Calculated properties

r2SCAN+rVV10 predicts that BiSnMgBa in I4/mmm, tetragonal has a width of the hyperbolic range of photon energy of 0.98 eV, a chroma C* of 8, a lightness L* of 63, a redness a* of 0.00, a yellowness b* of -8 and a least plasma energy over polarisations of 0.30 eV.
r²SCAN predicts that Sn5As2Te2 in P-3m1 has a width of the hyperbolic range of photon energy of 0.00 eV, a chroma C* of 3, a lightness L* of 89, a redness a* of 3, a yellowness b* of -2 and a least plasma energy over polarisations of 2.73 eV.
r²SCAN gives Al5Mg in P6_3/mmc, hexagonal a width of the hyperbolic range of photon energy of 0.00 eV, a chroma C* of 1, a lightness L* of 96, a redness a* of 0.00, a yellowness b* of 1 and a least plasma energy over polarisations of 8.94 eV.
r²SCAN gives Ge2NbN4 in P6_3/mmc, hexagonal a width of the hyperbolic range of photon energy of 0.02 eV, a chroma C* of 8, a lightness L* of 60, a redness a* of -1, a yellowness b* of 8 and a share of sunlight that a flat surface absorbs of 76 %.
r²SCAN predicts that HgSbP in P3m1, trigonal has a width of the hyperbolic range of photon energy of 0.00 eV, a chroma C* of 8, a lightness L* of 80, a redness a* of -1, a yellowness b* of -8 and a least plasma energy over polarisations of 4.72 eV.
r²SCAN gives Na5Sb in Pmmn, orthorhombic a width of the hyperbolic range of photon energy of 0.00 eV, a chroma C* of 3, a lightness L* of 68, a redness a* of 0.00, a yellowness b* of 3 and a least plasma energy over polarisations of 1.16 eV.
r²SCAN gives FeSi2 (iron disilicide) in P4/mmm, tetragonal a width of the hyperbolic range of photon energy of 0.00 eV, a chroma C* of 2, a lightness L* of 73, a redness a* of 0.00, a yellowness b* of 2 and a ratio of the second-greatest to the greatest of the three principal plasma energies of 0.85.
r²SCAN predicts that TiW2Os in F-43m has a width of the hyperbolic range of photon energy of 0.00 eV, a chroma C* of 6, a lightness L* of 81, a redness a* of 2, a yellowness b* of 5 and a least plasma energy over polarisations of 3.39 eV.
r²SCAN predicts that V6SnO12 in R-3, rhombohedral has a width of the hyperbolic range of photon energy of 0.00 eV, a chroma C* of 5, a lightness L* of 47, a redness a* of 0.00, a yellowness b* of -5 and a least plasma energy over polarisations of 0.56 eV.
r²SCAN predicts that Zr8N7 in C2/m has a width of the hyperbolic range of photon energy of 0.00 eV, a chroma C* of 8, a lightness L* of 87, a redness a* of -1, a yellowness b* of 8 and a least plasma energy over polarisations of 3.45 eV.
r²SCAN predicts that BeAlB4 in Cmcm has a width of the hyperbolic range of photon energy of 0.00 eV, a chroma C* of 3, a lightness L* of 72, a redness a* of -1, a yellowness b* of -3 and a least plasma energy over polarisations of 4.13 eV.
r²SCAN gives Sc4Nd3CaTe8 in P-3m1, trigonal a width of the hyperbolic range of photon energy of 0.00 eV, a chroma C* of 9, a lightness L* of 50, a redness a* of 3, a yellowness b* of -9 and a least plasma energy over polarisations of 2.11 eV.
r2SCAN+rVV10 predicts that Au8MgK6 in Immm, orthorhombic has a width of the hyperbolic range of photon energy of 0.98 eV, a chroma C* of 6, a lightness L* of 72, a redness a* of -4, a yellowness b* of -5 and a least plasma energy over polarisations of 2.51 eV.
r²SCAN predicts that Au4Rb3 in Cmcm, orthorhombic has a width of the hyperbolic range of photon energy of 0.00 eV, a chroma C* of 6, a lightness L* of 69, a redness a* of -5, a yellowness b* of 3 and a least plasma energy over polarisations of 1.91 eV.
r2SCAN+rVV10 predicts that Hf4Ga4N4S3 in P-3m1, trigonal has a width of the hyperbolic range of photon energy of 0.48 eV, a chroma C* of 25, a lightness L* of 72, a redness a* of 3, a yellowness b* of 25 and a least plasma energy over polarisations of 0.17 eV.
r²SCAN predicts that Sn4CuPr2 in Pnma, orthorhombic has a width of the hyperbolic range of photon energy of 0.00 eV, a chroma C* of 2, a lightness L* of 78, a redness a* of 0.00, a yellowness b* of 2 and a least plasma energy over polarisations of 2.54 eV.